DFT results

When hexagonal LaPtPb (space group P-62m) is calculated with DFT-r2SCAN, the total magnetic moment per atom is 0.00 μB per atom.